First-principles data

* Sb₂O₂ICl [C2/m]: DFT-r2SCAN ΔE_f -1.10 eV atom⁻¹
* Ti2Ta3 [R-3m]: r²SCAN+rVV10 ΔE_f 0.07 eV atom⁻¹
* NaAuBr2 [Pmmn]: DFT-HSE06 ΔE_f -0.92 eV atom⁻¹
* NaInSn6 [Fm-3m]: DFT-r2SCAN ΔE_f 0.07 eV atom⁻¹
* ZrCu [Cmcm]: DFT-r2SCAN ΔE_f -0.13 eV atom⁻¹
* Ba4RhBi [R-3m]: r²SCAN+rVV10 ΔE_f -0.55 eV atom⁻¹
* LaCoSi3 [I4mm]: DFT-r2SCAN ΔE_f -0.62 eV atom⁻¹
* Ba2AuGa [R3m]: DFT-r2SCAN ΔE_f -0.58 eV atom⁻¹
* Ge2PoI2 [R3m]: r²SCAN+rVV10 ΔE_f -0.11 eV atom⁻¹
* Li3AuSe2 [R-3c]: r²SCAN+rVV10 ΔE_f -1.03 eV atom⁻¹
* Ti₂PTe₂ [R3̄m]: DFT-r2SCAN ΔE_f -1.03 eV atom⁻¹
* Sc2OsB2 [Immm]: DFT-r2SCAN ΔE_f -0.63 eV atom⁻¹